Calculated properties

compound; case; theory; hydrogen–hydrogen bond length in the adsorbate [Å]
adsorbed H₂ on IrAl(110) (mixed Al/Ir termination, CH₃ precoverage 8.8 nm⁻²); 1.02 nm² surface supercell; rev-vdW-DF2; 0.75